DFT results

tetragonal AlBN<sub>2</sub> (P-4m2), biaxially strained by -1% in the (110) plane by DFT (PBE) -> theoretical energy gap 2.97 eV
fcc Au, pressure: 12 GPa by DFT-LDA -> theoretical energy gap 0.00 eV; vs expt.: Au (Fm-3m) at ambient pressure: band gap 0 eV (a metal, no gap)